Relaxed structures from a DFT study of Si at the coincidence interface of Ir(111) with bcc Ta(110)

They can include metastable forms and reference structures, such as a clean host or a free molecule. Learned potentials proposed many of the starting structures, and made any amorphous part.

A periodic cell (Ir71SiTa40), relaxed in r2SCAN with the first 22 atoms held:
112
Lattice="-4.078 7.0634 0 -6.7967 -7.0634 0 -0.947 -0.6161 22.7645" pbc="T T T"
Ta -8.378 -6.227 19.543
Ta -6.576 -2.019 19.515
Ta -7.019 0.836 19.543
Ta -5.216 5.044 19.515
Ta -5.884 -4.932 19.557
Ta -8.95 -3.5 19.553
Ta -9.434 -0.747 19.55
Ta -3.997 -0.747 19.55
Ta -4.524 2.131 19.557
Ta -7.591 3.563 19.553
Ir -7.077 -4.745 21.827
Ir -8.327 -2.372 21.829
Ir -5.56 -2.445 21.777
Ir -2.89 -2.372 21.829
Ir -2.92 2.25 21.818
Ir -8.357 2.25 21.818
Ir -5.717 2.318 21.827
Ir -4.201 4.618 21.777
Ir -7.022 -0.145 21.869
Ir -1.585 -0.145 21.869
Ir -9.772 0.006 21.919
Ir -4.335 0.006 21.919
Ir -7.429 -4.969 1.349
Ir -8.756 -2.613 1.341
Ir -6.05 -2.581 1.318
Ir -3.318 -2.613 1.34
Ir -10.134 -0.255 1.344
Ir -4.696 -0.256 1.341
Ir -6.07 2.095 1.342
Ir -4.69 4.483 1.314
Ir -7.448 -0.221 1.357
Ir -2.011 -0.221 1.357
Ir -8.804 2.148 1.36
Ir -3.365 2.149 1.36
Ir -6.065 -5.739 3.564
Ir -7.405 -3.382 3.555
Ir -4.693 -3.366 3.555
Ir -8.775 -1.039 3.55
Ir -6.06 -1.026 3.557
Ir -3.34 -1.033 3.553
Ir -7.426 1.332 3.555
Ir -4.71 1.326 3.552
Ir -1.995 1.331 3.558
Ir -6.049 3.68 3.553
Ir -3.34 3.695 3.56
Ir -4.703 6.038 3.556
Ir -8.786 0.524 5.749
Ir -7.437 -6.516 5.776
Ir -8.768 -4.158 5.77
Ir -6.049 -4.178 5.76
Ir -10.131 -1.808 5.772
Ir -7.406 -1.818 5.777
Ir -4.69 -1.804 5.772
Ir -1.974 -1.819 5.772
Ir -6.072 0.54 5.774
Ir -3.336 0.536 5.753
Ir -7.41 2.894 5.776
Ir -4.691 2.888 5.777
Ir -7.41 -4.931 8.001
Ir -8.77 -2.589 7.992
Ir -6.007 -2.629 7.971
Ir -3.336 -2.6 7.994
Ir -7.437 -0.265 8.011
Ir -2.008 -0.267 8.004
Ir -10.174 -0.217 7.972
Ir -4.721 -0.22 7.982
Ir -8.765 2.052 7.954
Ir -6.065 2.115 8.01
Ir -3.305 2.076 7.966
Ir -4.663 4.437 7.977
Si -6.068 -1.079 10.024
Ir -4.558 -3.566 10.175
Ir -3.221 3.588 10.195
Ir -6.029 3.75 10.226
Ir -4.782 5.982 10.248
Ir -6.074 -5.712 10.252
Ir -7.311 -3.133 10.258
Ir -8.973 -1.038 10.273
Ir -3.592 -1.039 10.341
Ir -1.933 1.253 10.285
Ir -4.665 1.421 10.254
Ir -7.256 1.092 10.383
Ta -6.92 -6.965 12.523
Ta -7.491 -4.238 12.529
Ta -5.074 -2.697 12.497
Ta -7.902 -1.362 12.541
Ta -5.517 0.072 12.499
Ta -8.612 1.508 12.543
Ta -3.155 1.497 12.545
Ta -3.688 4.392 12.525
Ta -2.473 -1.421 12.566
Ta -6.112 2.789 12.551
Ta -5.961 -4.881 14.883
Ta -8.955 -3.454 14.861
Ta -6.495 -2.065 14.874
Ta -9.477 -0.636 14.888
Ta -4.045 -0.645 14.881
Ta -7.038 0.772 14.877
Ta -1.618 0.777 14.893
Ta -4.586 2.177 14.897
Ta -7.601 3.594 14.86
Ta -5.134 5.001 14.89
Ta -7.429 -4.185 17.194
Ta -5.009 -2.767 17.176
Ta -2.555 -1.351 17.186
Ta -7.99 -1.346 17.184
Ta -10.967 0.056 17.22
Ta -5.529 0.051 17.218
Ta -8.528 1.475 17.19
Ta -3.091 1.473 17.198
Ta -6.069 2.872 17.195
Ta -3.649 4.299 17.18

A periodic cell (Ir71SiTa40), relaxed in r2SCAN with the first 22 atoms held:
112
Lattice="-4.078 7.0634 0 -6.7967 -7.0634 0 -0.947 -0.6161 22.7645" pbc="T T T"
Ta -8.378 -6.227 19.543
Ta -6.576 -2.019 19.515
Ta -7.019 0.836 19.543
Ta -5.216 5.044 19.515
Ta -5.884 -4.932 19.557
Ta -8.95 -3.5 19.553
Ta -9.434 -0.747 19.55
Ta -3.997 -0.747 19.55
Ta -4.524 2.131 19.557
Ta -7.591 3.563 19.553
Ir -7.077 -4.745 21.827
Ir -8.327 -2.372 21.829
Ir -5.56 -2.445 21.777
Ir -2.89 -2.372 21.829
Ir -2.92 2.25 21.818
Ir -8.357 2.25 21.818
Ir -5.717 2.318 21.827
Ir -4.201 4.618 21.777
Ir -7.022 -0.145 21.869
Ir -1.585 -0.145 21.869
Ir -9.772 0.006 21.919
Ir -4.335 0.006 21.919
Ir -7.43 -4.968 1.343
Ir -8.76 -2.613 1.337
Ir -6.061 -2.584 1.322
Ir -10.136 -0.254 1.339
Ir -4.699 -0.258 1.334
Ir -6.073 2.096 1.341
Ir -4.689 4.484 1.312
Ir -3.317 -2.608 1.352
Ir -7.45 -0.218 1.356
Ir -2.011 -0.216 1.355
Ir -8.806 2.149 1.359
Ir -3.368 2.149 1.362
Ir -7.407 -3.378 3.546
Ir -3.346 -1.034 3.54
Ir -4.707 1.326 3.549
Ir -6.06 3.687 3.544
Ir -6.072 -5.736 3.556
Ir -4.704 -3.368 3.559
Ir -8.782 -1.035 3.555
Ir -6.063 -1.019 3.553
Ir -7.428 1.333 3.555
Ir -1.996 1.334 3.557
Ir -3.342 3.694 3.556
Ir -4.708 6.038 3.557
Ir -7.438 -6.518 5.776
Ir -8.794 -4.169 5.79
Ir -6.061 -4.171 5.765
Ir -10.142 -1.808 5.775
Ir -7.411 -1.816 5.77
Ir -4.693 -1.804 5.771
Ir -1.98 -1.81 5.778
Ir -8.784 0.529 5.768
Ir -6.072 0.548 5.766
Ir -3.354 0.552 5.777
Ir -7.42 2.91 5.766
Ir -4.703 2.893 5.756
Si -3.32 2.019 7.912
Ir -4.636 4.382 7.949
Ir -7.413 -4.932 7.991
Ir -8.766 -2.587 7.972
Ir -6.027 -2.626 7.964
Ir -3.331 -2.575 7.978
Ir -7.429 -0.263 8.005
Ir -10.175 -0.23 7.983
Ir -4.721 -0.192 7.981
Ir -2.014 -0.203 8.017
Ir -8.761 2.074 7.959
Ir -6.082 2.112 7.976
Ir -3.268 3.511 10.109
Ir -4.636 -3.468 10.167
Ir -7.399 -3.335 10.215
Ir -6.089 -1.094 10.246
Ir -6.014 3.736 10.195
Ir -4.71 5.962 10.23
Ir -6.042 -5.724 10.263
Ir -8.861 -1.04 10.258
Ir -3.421 -1.022 10.259
Ir -7.34 1.261 10.304
Ir -4.703 1.337 10.262
Ir -1.861 1.249 10.352
Ta -5.019 -2.668 12.524
Ta -2.44 -1.407 12.546
Ta -10.971 0.09 12.521
Ta -5.525 0.097 12.521
Ta -8.576 1.515 12.542
Ta -3.139 1.515 12.539
Ta -6.078 2.816 12.544
Ta -3.657 4.392 12.474
Ta -7.433 -4.244 12.56
Ta -7.879 -1.399 12.551
Ta -5.933 -4.886 14.899
Ta -8.945 -3.458 14.851
Ta -6.475 -2.062 14.89
Ta -9.458 -0.642 14.885
Ta -4.019 -0.642 14.889
Ta -7.033 0.776 14.895
Ta -1.595 0.775 14.892
Ta -4.578 2.182 14.888
Ta -7.574 3.602 14.862
Ta -5.109 5.003 14.879
Ta -7.422 -4.189 17.195
Ta -5.001 -2.766 17.181
Ta -2.545 -1.35 17.183
Ta -7.985 -1.35 17.187
Ta -10.959 0.051 17.219
Ta -5.522 0.052 17.222
Ta -8.52 1.473 17.198
Ta -3.084 1.473 17.192
Ta -6.06 2.876 17.194
Ta -3.641 4.296 17.177

A periodic cell (Ir71SiTa40), relaxed in r2SCAN with the first 22 atoms held:
112
Lattice="-4.078 7.0634 0 -6.7967 -7.0634 0 -0.947 -0.6161 22.7645" pbc="T T T"
Ta -8.378 -6.227 19.543
Ta -6.576 -2.019 19.515
Ta -7.019 0.836 19.543
Ta -5.216 5.044 19.515
Ta -5.884 -4.932 19.557
Ta -8.95 -3.5 19.553
Ta -9.434 -0.747 19.55
Ta -3.997 -0.747 19.55
Ta -4.524 2.131 19.557
Ta -7.591 3.563 19.553
Ir -7.077 -4.745 21.827
Ir -8.327 -2.372 21.829
Ir -5.56 -2.445 21.777
Ir -2.89 -2.372 21.829
Ir -2.92 2.25 21.818
Ir -8.357 2.25 21.818
Ir -5.717 2.318 21.827
Ir -4.201 4.618 21.777
Ir -7.022 -0.145 21.869
Ir -1.585 -0.145 21.869
Ir -9.772 0.006 21.919
Ir -4.335 0.006 21.919
Ir -7.44 -4.944 1.344
Ir -8.767 -2.59 1.337
Ir -6.063 -2.562 1.313
Ir -3.333 -2.588 1.345
Ir -10.146 -0.235 1.338
Ir -4.709 -0.233 1.345
Ir -6.083 2.12 1.344
Ir -4.703 4.502 1.314
Ir -4.737 -4.893 1.359
Ir -7.459 -0.196 1.356
Ir -2.024 -0.197 1.353
Ir -3.378 2.17 1.358
Ir -7.429 -3.348 3.55
Ir -8.803 -0.996 3.546
Ir -6.088 -0.987 3.55
Ir -4.729 1.364 3.55
Ir -6.069 3.716 3.549
Ir -4.722 6.074 3.548
Ir -6.088 -5.704 3.554
Ir -4.716 -3.331 3.566
Ir -3.364 -0.994 3.556
Ir -7.448 1.37 3.559
Ir -2.011 1.368 3.554
Ir -3.359 3.73 3.559
Ir -7.43 -1.758 5.741
Ir -2.023 -1.758 5.746
Ir -7.46 -6.475 5.777
Ir -8.8 -4.115 5.767
Ir -6.081 -4.13 5.766
Ir -10.167 -1.763 5.766
Ir -4.735 -1.754 5.77
Ir -8.808 0.572 5.767
Ir -6.095 0.598 5.778
Ir -3.377 0.578 5.754
Ir -7.439 2.947 5.776
Ir -4.719 2.94 5.769
Ir -7.44 -4.891 7.98
Ir -6.077 -2.567 7.964
Ir -8.798 -2.514 7.962
Ir -3.395 -2.51 7.98
Ir -10.2 -0.168 7.986
Ir -7.454 -0.19 8.015
Ir -4.762 -0.166 7.994
Ir -2.043 -0.192 8
Ir -8.792 2.128 7.977
Ir -3.361 2.146 7.993
Ir -6.082 2.188 7.979
Ir -4.744 4.52 7.967
Si -3.298 3.782 9.82
Ir -4.717 -3.385 10.149
Ir -6.176 -1.045 10.237
Ir -6.177 3.848 10.221
Ir -4.817 6.037 10.224
Ir -6.1 -5.646 10.301
Ir -7.482 -3.262 10.262
Ir -8.918 -0.942 10.334
Ir -7.296 1.351 10.287
Ir -1.927 1.364 10.27
Ir -3.498 -0.847 10.352
Ir -4.601 1.746 10.457
Ta -3.613 4.135 12.354
Ta -7.399 -4.416 12.544
Ta -5.029 -2.748 12.545
Ta -10.851 -0.134 12.524
Ta -5.51 -0.001 12.516
Ta -8.555 1.426 12.527
Ta -7.892 -1.512 12.572
Ta -2.423 -1.515 12.561
Ta -3.071 1.302 12.61
Ta -6.07 2.731 12.574
Ta -8.924 -3.579 14.832
Ta -5.067 4.883 14.839
Ta -5.914 -4.979 14.896
Ta -6.473 -2.156 14.895
Ta -9.434 -0.742 14.9
Ta -4.016 -0.737 14.909
Ta -7.028 0.689 14.887
Ta -1.552 0.654 14.889
Ta -4.563 2.073 14.914
Ta -7.571 3.512 14.869
Ta -7.416 -4.242 17.192
Ta -4.995 -2.807 17.186
Ta -7.983 -1.404 17.184
Ta -2.531 -1.403 17.185
Ta -10.945 -0.004 17.219
Ta -5.518 0.008 17.231
Ta -8.517 1.434 17.2
Ta -3.074 1.416 17.2
Ta -6.055 2.832 17.199
Ta -3.633 4.236 17.171

A periodic cell (Ir71SiTa40), relaxed in r2SCAN with the first 22 atoms held:
112
Lattice="-4.078 7.0634 0 -6.7967 -7.0634 0 -0.947 -0.6161 22.7645" pbc="T T T"
Ta -8.378 -6.227 19.543
Ta -6.576 -2.019 19.515
Ta -7.019 0.836 19.543
Ta -5.216 5.044 19.515
Ta -5.884 -4.932 19.557
Ta -8.95 -3.5 19.553
Ta -9.434 -0.747 19.55
Ta -3.997 -0.747 19.55
Ta -4.524 2.131 19.557
Ta -7.591 3.563 19.553
Ir -7.077 -4.745 21.827
Ir -8.327 -2.372 21.829
Ir -5.56 -2.445 21.777
Ir -2.89 -2.372 21.829
Ir -2.92 2.25 21.818
Ir -8.357 2.25 21.818
Ir -5.717 2.318 21.827
Ir -4.201 4.618 21.777
Ir -7.022 -0.145 21.869
Ir -1.585 -0.145 21.869
Ir -9.772 0.006 21.919
Ir -4.335 0.006 21.919
Ir -7.434 -4.988 1.345
Ir -8.762 -2.635 1.34
Ir -6.056 -2.602 1.318
Ir -3.326 -2.635 1.338
Ir -10.139 -0.276 1.339
Ir -4.702 -0.277 1.338
Ir -6.076 2.075 1.342
Ir -4.698 4.463 1.314
Ir -7.454 -0.242 1.354
Ir -2.018 -0.244 1.361
Ir -8.81 2.127 1.362
Ir -3.371 2.128 1.361
Ir -8.782 -1.07 3.547
Ir -4.714 5.997 3.55
Ir -6.071 -5.777 3.558
Ir -7.416 -3.418 3.562
Ir -4.707 -3.405 3.553
Ir -6.076 -1.059 3.554
Ir -3.357 -1.069 3.557
Ir -7.436 1.296 3.554
Ir -4.718 1.289 3.55
Ir -2.009 1.295 3.557
Ir -6.06 3.643 3.554
Ir -3.35 3.656 3.55
Ir -0.651 0.477 5.736
Ir -3.363 5.212 5.74
Ir -6.062 -4.223 5.765
Ir -7.423 -1.865 5.782
Ir -4.708 -1.854 5.758
Ir -1.993 -1.87 5.772
Ir -8.788 0.477 5.774
Ir -6.085 0.494 5.778
Ir -3.361 0.485 5.776
Ir -7.422 2.85 5.772
Ir -4.702 2.845 5.777
Ir -1.988 2.855 5.76
Ir -7.425 -5.041 7.95
Ir -6.055 -2.672 7.988
Ir -8.812 -2.632 7.98
Ir -3.381 -2.644 7.98
Ir -10.184 -0.283 7.966
Ir -7.443 -0.321 8.029
Ir -4.742 -0.278 7.988
Ir -2.026 -0.33 8.008
Ir -8.761 2.013 7.957
Ir -3.333 2.026 7.955
Ir -6.071 2.053 8.023
Ir -4.691 4.393 7.98
Si -7.535 -3.561 9.821
Ir -6.073 -5.759 10.22
Ir -4.609 -3.597 10.232
Ir -6.08 3.703 10.185
Ir -8.93 -1.056 10.264
Ir -3.596 -1.144 10.288
Ir -1.938 1.14 10.337
Ir -4.669 1.337 10.253
Ir -3.218 3.519 10.259
Ir -4.728 5.92 10.262
Ir -7.277 1.087 10.38
Ir -6.308 -1.563 10.494
Ta -7.379 -3.952 12.368
Ta -6.894 -6.738 12.513
Ta -2.391 -1.249 12.522
Ta -5.444 0.195 12.507
Ta -8.534 1.683 12.543
Ta -3.593 4.58 12.531
Ta -4.9 -2.555 12.595
Ta -7.894 -1.135 12.625
Ta -3.067 1.682 12.56
Ta -5.989 2.922 12.556
Ta -8.88 -3.331 14.827
Ta -5.931 -4.74 14.851
Ta -6.433 -1.932 14.915
Ta -9.445 -0.5 14.89
Ta -3.966 -0.531 14.884
Ta -6.978 0.891 14.913
Ta -1.56 0.895 14.898
Ta -4.523 2.3 14.895
Ta -7.516 3.701 14.877
Ta -5.08 5.121 14.89
Ta -7.403 -4.118 17.184
Ta -4.979 -2.714 17.187
Ta -7.966 -1.284 17.19
Ta -2.523 -1.302 17.188
Ta -10.947 0.121 17.218
Ta -5.5 0.108 17.234
Ta -8.507 1.532 17.197
Ta -3.057 1.532 17.194
Ta -6.038 2.923 17.197
Ta -3.618 4.363 17.176

A periodic cell (Ir71SiTa40), relaxed in r2SCAN with the first 22 atoms held:
112
Lattice="-4.078 7.0634 0 -6.7967 -7.0634 0 -0.947 -0.6161 22.7645" pbc="T T T"
Ta -8.378 -6.227 19.543
Ta -6.576 -2.019 19.515
Ta -7.019 0.836 19.543
Ta -5.216 5.044 19.515
Ta -5.884 -4.932 19.557
Ta -8.95 -3.5 19.553
Ta -9.434 -0.747 19.55
Ta -3.997 -0.747 19.55
Ta -4.524 2.131 19.557
Ta -7.591 3.563 19.553
Ir -7.077 -4.745 21.827
Ir -8.327 -2.372 21.829
Ir -5.56 -2.445 21.777
Ir -2.89 -2.372 21.829
Ir -2.92 2.25 21.818
Ir -8.357 2.25 21.818
Ir -5.717 2.318 21.827
Ir -4.201 4.618 21.777
Ir -7.022 -0.145 21.869
Ir -1.585 -0.145 21.869
Ir -9.772 0.006 21.919
Ir -4.335 0.006 21.919
Ir -7.444 -4.966 1.349
Ir -8.764 -2.606 1.339
Ir -6.06 -2.576 1.312
Ir -3.324 -2.607 1.335
Ir -10.142 -0.252 1.339
Ir -4.704 -0.252 1.342
Ir -6.073 2.1 1.342
Ir -4.698 4.487 1.314
Ir -7.457 -0.215 1.354
Ir -2.017 -0.216 1.352
Ir -8.807 2.157 1.369
Ir -3.375 2.154 1.36
Ir -4.712 -3.362 3.55
Ir -3.357 -1.025 3.546
Ir -7.447 1.342 3.545
Ir -6.079 -5.733 3.554
Ir -7.421 -3.369 3.553
Ir -8.79 -1.023 3.553
Ir -6.076 -1.015 3.55
Ir -4.72 1.329 3.557
Ir -1.996 1.342 3.55
Ir -6.064 3.687 3.554
Ir -3.353 3.699 3.558
Ir -4.719 6.045 3.553
Ir -7.446 -6.507 5.766
Ir -8.791 -4.157 5.771
Ir -6.064 -4.164 5.766
Ir -10.153 -1.798 5.771
Ir -7.429 -1.803 5.767
Ir -4.716 -1.794 5.761
Ir -1.998 -1.809 5.772
Ir -8.79 0.546 5.766
Ir -6.064 0.532 5.797
Ir -3.36 0.529 5.763
Ir -7.432 2.907 5.772
Ir -4.712 2.894 5.771
Ir -7.441 -4.915 7.976
Ir -8.809 -2.568 7.976
Ir -6.057 -2.58 7.958
Ir -3.398 -2.507 7.976
Ir -7.461 -0.254 8.005
Ir -10.186 -0.208 7.985
Si -4.794 -0.159 7.991
Ir -1.985 -0.235 7.995
Ir -3.363 2.038 7.965
Ir -8.769 2.1 7.959
Ir -6.067 2.128 7.973
Ir -4.699 4.454 7.966
Ir -4.693 -3.42 10.147
Ir -7.45 -3.289 10.199
Ir -3.339 3.629 10.155
Ir -6.089 3.784 10.203
Ir -6.102 -5.677 10.261
Ir -6.139 -1.057 10.257
Ir -8.899 -0.986 10.31
Ir -3.483 -0.971 10.276
Ir -7.378 1.317 10.257
Ir -1.954 1.311 10.261
Ir -4.747 1.394 10.287
Ir -4.773 5.998 10.255
Ta -7.414 -4.271 12.532
Ta -4.995 -2.691 12.531
Ta -2.435 -1.407 12.538
Ta -10.932 0.064 12.527
Ta -5.477 0.058 12.533
Ta -8.561 1.499 12.524
Ta -3.121 1.515 12.536
Ta -6.051 2.792 12.531
Ta -3.637 4.383 12.532
Ta -7.857 -1.414 12.562
Ta -5.923 -4.9 14.888
Ta -8.917 -3.477 14.857
Ta -6.455 -2.076 14.891
Ta -9.442 -0.657 14.895
Ta -4.001 -0.658 14.898
Ta -7.02 0.764 14.885
Ta -1.587 0.762 14.887
Ta -4.565 2.17 14.888
Ta -7.557 3.584 14.855
Ta -5.101 4.99 14.89
Ta -7.413 -4.195 17.193
Ta -4.992 -2.776 17.181
Ta -7.977 -1.358 17.186
Ta -2.538 -1.357 17.187
Ta -10.952 0.047 17.22
Ta -5.515 0.048 17.221
Ta -8.513 1.464 17.193
Ta -3.077 1.467 17.194
Ta -6.055 2.869 17.192
Ta -3.634 4.289 17.18

A periodic cell (Ir71SiTa40), relaxed in r2SCAN with the first 22 atoms held:
112
Lattice="-4.078 7.0634 0 -6.7967 -7.0634 0 -0.947 -0.6161 22.7645" pbc="T T T"
Ta -8.378 -6.227 19.543
Ta -6.576 -2.019 19.515
Ta -7.019 0.836 19.543
Ta -5.216 5.044 19.515
Ta -5.884 -4.932 19.557
Ta -8.95 -3.5 19.553
Ta -9.434 -0.747 19.55
Ta -3.997 -0.747 19.55
Ta -4.524 2.131 19.557
Ta -7.591 3.563 19.553
Ir -7.077 -4.745 21.827
Ir -8.327 -2.372 21.829
Ir -5.56 -2.445 21.777
Ir -2.89 -2.372 21.829
Ir -2.92 2.25 21.818
Ir -8.357 2.25 21.818
Ir -5.717 2.318 21.827
Ir -4.201 4.618 21.777
Ir -7.022 -0.145 21.869
Ir -1.585 -0.145 21.869
Ir -9.772 0.006 21.919
Ir -4.335 0.006 21.919
Ir -7.432 -4.959 1.347
Ir -8.754 -2.604 1.337
Ir -6.053 -2.572 1.313
Ir -3.327 -2.608 1.344
Ir -10.134 -0.247 1.337
Ir -4.699 -0.246 1.34
Ir -6.073 2.103 1.343
Ir -4.689 4.493 1.324
Ir -7.451 -0.211 1.357
Ir -2.016 -0.21 1.353
Ir -8.806 2.155 1.357
Ir -3.37 2.157 1.356
Ir -4.696 -3.349 3.546
Ir -3.347 3.713 3.544
Ir -4.711 6.046 3.542
Ir -6.074 -5.726 3.553
Ir -7.413 -3.371 3.554
Ir -8.785 -1.02 3.557
Ir -6.069 -1.016 3.554
Ir -3.346 -1.014 3.554
Ir -7.436 1.346 3.56
Ir -4.709 1.341 3.555
Ir -1.995 1.347 3.554
Ir -6.056 3.693 3.551
Ir -7.439 -6.499 5.769
Ir -8.767 -4.161 5.78
Ir -6.068 -4.166 5.772
Ir -10.143 -1.786 5.769
Ir -7.423 -1.801 5.779
Ir -4.704 -1.794 5.773
Ir -1.978 -1.802 5.77
Ir -8.791 0.542 5.774
Ir -3.349 0.548 5.765
Ir -6.074 0.559 5.776
Ir -7.42 2.918 5.762
Ir -4.69 2.918 5.763
Si -7.41 -4.892 7.943
Ir -8.765 -2.584 7.98
Ir -6.054 -2.635 7.969
Ir -3.354 -2.557 7.979
Ir -7.446 -0.237 8.009
Ir -4.732 -0.205 7.986
Ir -2.006 -0.232 8
Ir -10.203 -0.14 7.979
Ir -8.735 2.111 7.96
Ir -3.316 2.087 7.962
Ir -6.052 2.158 7.974
Ir -4.662 4.479 7.959
Ir -4.658 -3.423 10.165
Ir -7.416 -3.257 10.248
Ir -6.114 -1.038 10.239
Ir -1.917 1.356 10.229
Ir -3.29 3.644 10.15
Ir -6.045 3.794 10.207
Ir -4.749 6.036 10.232
Ir -6.092 -5.645 10.262
Ir -8.877 -0.95 10.304
Ir -3.44 -0.967 10.3
Ir -7.36 1.328 10.254
Ir -4.72 1.4 10.275
Ta -7.444 -4.316 12.543
Ta -5.044 -2.707 12.533
Ta -10.948 0.027 12.531
Ta -5.524 0.047 12.526
Ta -8.584 1.47 12.515
Ta -3.14 1.465 12.509
Ta -6.094 2.77 12.529
Ta -3.682 4.346 12.526
Ta -7.893 -1.45 12.563
Ta -2.455 -1.44 12.565
Ta -5.94 -4.92 14.889
Ta -8.946 -3.506 14.856
Ta -6.484 -2.097 14.894
Ta -9.465 -0.679 14.899
Ta -4.03 -0.675 14.897
Ta -7.046 0.743 14.881
Ta -1.607 0.742 14.879
Ta -4.59 2.142 14.884
Ta -7.586 3.564 14.859
Ta -5.122 4.966 14.891
Ta -7.426 -4.207 17.194
Ta -5.006 -2.786 17.181
Ta -7.99 -1.368 17.188
Ta -2.551 -1.366 17.188
Ta -10.964 0.037 17.22
Ta -5.527 0.037 17.22
Ta -8.525 1.456 17.193
Ta -3.089 1.456 17.193
Ta -6.066 2.858 17.191
Ta -3.646 4.276 17.18

A periodic cell (Ir71SiTa40), relaxed in r2SCAN with the first 22 atoms held:
112
Lattice="-4.078 7.0634 0 -6.7967 -7.0634 0 -0.947 -0.6161 22.7645" pbc="T T T"
Ta -8.378 -6.227 19.543
Ta -6.576 -2.019 19.515
Ta -7.019 0.836 19.543
Ta -5.216 5.044 19.515
Ta -5.884 -4.932 19.557
Ta -8.95 -3.5 19.553
Ta -9.434 -0.747 19.55
Ta -3.997 -0.747 19.55
Ta -4.524 2.131 19.557
Ta -7.591 3.563 19.553
Ir -7.077 -4.745 21.827
Ir -8.327 -2.372 21.829
Ir -5.56 -2.445 21.777
Ir -2.89 -2.372 21.829
Ir -2.92 2.25 21.818
Ir -8.357 2.25 21.818
Ir -5.717 2.318 21.827
Ir -4.201 4.618 21.777
Ir -7.022 -0.145 21.869
Ir -1.585 -0.145 21.869
Ir -9.772 0.006 21.919
Ir -4.335 0.006 21.919
Ir -7.393 -4.97 1.339
Ir -8.721 -2.613 1.342
Ir -6.017 -2.582 1.312
Ir -3.281 -2.613 1.34
Ir -10.103 -0.26 1.339
Ir -4.666 -0.26 1.339
Ir -6.033 2.094 1.341
Ir -4.656 4.482 1.312
Ir -7.415 -0.221 1.359
Ir -1.978 -0.22 1.359
Ir -8.765 2.148 1.356
Ir -3.328 2.145 1.366
Ir -6.001 -5.742 3.545
Ir -6.004 -1.029 3.55
Ir -1.932 1.332 3.547
Ir -7.347 -3.387 3.554
Ir -4.639 -3.371 3.556
Ir -8.719 -1.036 3.56
Ir -3.283 -1.036 3.555
Ir -7.373 1.332 3.551
Ir -4.652 1.325 3.559
Ir -5.994 3.679 3.553
Ir -3.286 3.692 3.56
Ir -4.647 6.031 3.55
Ir -7.359 -6.518 5.742
Ir -8.706 -4.184 5.747
Ir -5.974 -4.186 5.768
Ir -10.049 -1.807 5.763
Ir -7.325 -1.824 5.768
Ir -4.607 -1.81 5.766
Ir -1.886 -1.819 5.784
Ir -8.696 0.528 5.773
Ir -5.979 0.548 5.751
Ir -3.261 0.533 5.765
Ir -7.342 2.891 5.777
Ir -4.621 2.888 5.778
Ir -5.901 -2.639 7.948
Ir -7.33 -4.934 7.972
Ir -8.651 -2.615 7.97
Ir -3.217 -2.6 8.009
Ir -7.304 -0.265 7.983
Ir -10.066 -0.226 7.992
Ir -4.627 -0.223 7.969
Ir -1.878 -0.249 7.991
Ir -8.676 2.083 7.994
Ir -5.975 2.119 8.008
Ir -3.239 2.089 8.005
Ir -4.548 4.436 7.959
Si -8.781 -1.04 9.853
Ir -7.203 -3.321 10.197
Ir -5.852 -1.128 10.212
Ir -3.259 -0.975 10.189
Ir -5.845 3.767 10.23
Ir -6.005 -5.701 10.298
Ir -4.385 -3.549 10.307
Ir -4.692 1.327 10.292
Ir -1.82 1.285 10.289
Ir -3.088 3.657 10.289
Ir -4.557 5.991 10.29
Ir -7.398 0.966 10.447
Ta -8.157 -1.419 12.36
Ta -7.711 -4.21 12.531
Ta -5.286 -2.755 12.524
Ta -3.29 1.387 12.522
Ta -6.323 2.761 12.52
Ta -7.132 -6.966 12.56
Ta -2.656 -1.499 12.559
Ta -5.761 0.037 12.557
Ta -8.771 1.465 12.609
Ta -3.928 4.284 12.572
Ta -6.683 -2.073 14.834
Ta -9.607 -0.674 14.842
Ta -6.103 -4.9 14.903
Ta -9.106 -3.495 14.881
Ta -3.659 -3.499 14.885
Ta -4.181 -0.687 14.875
Ta -1.749 0.738 14.902
Ta -7.175 0.753 14.907
Ta -4.711 2.135 14.886
Ta -5.275 4.971 14.907
Ta -7.5 -4.199 17.201
Ta -5.088 -2.783 17.173
Ta -8.063 -1.362 17.181
Ta -2.627 -1.377 17.198
Ta -11.027 0.039 17.215
Ta -5.592 0.032 17.212
Ta -3.154 1.446 17.2
Ta -8.593 1.465 17.199
Ta -6.129 2.855 17.207
Ta -3.714 4.279 17.177
